Simulation summary

Mg2PdIn2 (P4/mmm, tetragonal), compare: mixture by RPBE against the same mixture => energy above the competing-phase mixture (RPBE) 7 meV atom⁻¹
LiSn2 (P4/mmm, tetragonal), compare: mixture by RPBE against the same mixture => energy above the competing-phase mixture (RPBE) 26 meV atom⁻¹